Simulation summary

We ran r²SCAN+rVV10 on the band of the O-H stretch of hydrogen-bonded OH bonded to Si (the higher in wavenumber of 2 such; one mode per cell) at the reacting site after the step O-H* + O-Hf(OH)3* → (O)2Hf(OH)2* + H2O (earlier: HfCl4 binds at O-H and loses Cl as HCl, then H2O replaces the grafted group's Cl with OH, releasing HCl (three times)) on SiO<sub>2</sub> (amorphous, surface OH: 4.1 nm⁻²) (slab model with a cell area of 1.5 nm²) (remark: such values missed their lab check in r2SCAN+rVV10; one small patch, and a learned potential made the glass; the product may have lower forms) and found that its harmonic wavenumber is 3422 cm-1 and its harmonic wavenumber with D in place of H is 2498 cm-1.
When the band of the bend of SiH bonded to three Si (6 modes per cell) at the reacting site before the step Si-H* + CoCp2 → Si-C5H5* + CoH(C5H5) on H–Si(100)(2×1) with one Si–H bond per dimer atom (slab model with a cell area of 1.2 nm²) is calculated with DFT-PBEsol, the harmonic wavenumber (intensity-weighted mean) is 582 cm-1.
When the band of the bend of OH bonded to Si (mixed with the antisymmetric Si-N stretch of NH bonded to two Si; Si-O stretch of OH bonded to Si; 9 modes per cell) on OH/NH-terminated β-Si<sub>3</sub>N<sub>4</sub>(0001) (6.0 OH nm⁻², 6.0 NH nm⁻²) (slab model with a cell area of 1.5 nm²) is calculated with DFT-PBEsol (remark: such values missed their lab check in r2SCAN+rVV10), the harmonic wavenumber (intensity-weighted mean) is 1047 cm-1.
When the H-Nb pair (H<sub>i</sub>–Nb<sub>Hf</sub>) in monoclinic HfO<sub>2</sub> (charge -1, C1 symmetry, local vibrational mode: the 3rd highest of 3) is calculated with DFT (r2SCAN), the harmonic wavenumber is 973 cm-1 and the harmonic wavenumber (¹⁸O in place of ¹⁶O at a nearby O) is 968 cm-1.
We ran r²SCAN+rVV10 on the band of the Si-H stretch of SiH bonded to four Mo (one mode per cell) at the reacting site before the step SiH2* → SiH* + H* (earlier: SiH4 dissociates at its bond to H, then the fragment gives H to the face) on uncovered (110) face of molybdenum (slab model with a cell area of 1.1 nm²) (remark: such values missed their lab check in r2SCAN+rVV10) and found that its harmonic wavenumber is 2182 cm-1, its anharmonic wavenumber (Morse estimate) is 2102 cm-1 and its harmonic wavenumber with D in place of H is 1571 cm-1.
We ran rev-vdW-DF2 on the band of the bend of OH bonded to Hf and In (the higher in wavenumber of 2 such; one mode per cell) at the reacting site before the step O-HfCl3* + H2O → O-HfCl2(OH)* + HCl (earlier: HfCl4 binds at O-H and loses Cl as HCl) on InGaZnO<sub>4</sub> (amorphous, surface OH: 6.9 nm⁻²) (slab model with a cell area of 1.2 nm²) (remark: such values missed their lab check in r2SCAN+rVV10; one small patch, and a learned potential made the glass; other bonds also changed, which the equation doesn't show) and found that its harmonic wavenumber is 1188 cm-1.
When the band of the umbrella of CH3 bonded to C (one mode per cell) at the reacting site after the step O-H* + Si(nPr)Cl3 → O-Si(nPr)Cl2* + HCl on hydroxylated alpha-Al<sub>2</sub>O<sub>3</sub> (0001) carrying 15.3 × 10¹⁴ bridging OH/cm² (slab model with a cell area of 1.4 nm²) is calculated with DFT-PBEsol (remark: such values missed their lab check in r2SCAN+rVV10; the product may have lower forms), the harmonic wavenumber is 1334 cm-1.
When the band of the skeletal bend at CH bonded to two C and two Ru (mixed with the skeletal bend at CH bonded to two C and Ru; Ru-C stretch of CH bonded to two C and Ru; one mode per cell) at the reacting site after the step RuCp2 → Ru(C5H5)* + C5H5* on uncovered (0001) face of ruthenium (slab model with a cell area of 1.0 nm²) is calculated with r²SCAN+rVV10 (remark: such values missed their lab check in r2SCAN+rVV10; the product may have lower forms), the harmonic wavenumber is 603 cm-1.
When the N-Mg pair (N<sub>O</sub>–Mg<sub>Hf</sub>) in ordered Hf<sub>0.5</sub>Zr<sub>0.5</sub>O<sub>2</sub> (space group #7) (polar orthorhombic phase, Hf and Zr in alternate (001) planes, charge +3, at a 3-fold site of O, C1 symmetry, local vibrational mode: the 3rd highest of 3) is calculated with PBEsol at r²SCAN's lattice (remark: its lab check passed, but had no case like this), the harmonic wavenumber is 839 cm-1.
When the vacancy-O pair (v<sub>Se</sub>–O<sub>Se</sub>) in 2H-WSe<sub>2</sub> (2H polytype, at the measured lattice, charge -1, Cs but nearly C3v symmetry, local vibrational mode: the highest of 3) is calculated with hybrid DFT (HSE06), the harmonic wavenumber is 573 cm-1.
We ran r²SCAN+rVV10 on a gain peak (mostly the antisymmetric deformation of CH3 bonded to N) in the infrared difference spectrum (after less before, reacting groups only, field normal to the surface, 20 cm-1 line width) of the step SiMe3* → SiMe2* + Me* (earlier: SiMe3(NMe2) dissociates at its bond to NMe2) on uncovered (111) face of aluminum (slab model with a cell area of 1.1 nm²) (remark: such values missed their lab check in r2SCAN+rVV10; the product may have lower forms) and found that its harmonic wavenumber is 1484 cm-1.
We ran DFT (r2SCAN) on the vacancy-B pair (v<sub>N</sub>–B<sub>Ga</sub>) in wurtzite GaN (space group #186) (charge +1, C3v symmetry, local vibrational mode: the 5th highest of 5, 2-fold degenerate, in a phonon gap) (remark: its lab check passed, but had no case like this) and found that its harmonic wavenumber is 415 cm-1 and its harmonic wavenumber (¹⁰B in place of ¹¹B at the defect's B) is 418 cm-1.